DFT results

compound, space group, system, functional, remark, result
a-InGaO (In:Ga = 2:1), -, "O atom (bonded to 2 In and 1 Ga at 1.76 to 2.16 Å), no defects, quench #7", LAK on r2SCAN geometries, "such values missed their lab check; a learned potential made the glass; the sign means little, as η is near 1", ¹⁷O quadrupole coupling constant (C_Q) 5.24 MHz
vanadium(III) nitride, "P-6m2, no. 187", Ga_{i}, r2SCAN, not checked against measurements, Ga defect formation energy (reference: elemental bulk Ga) 10.75 eV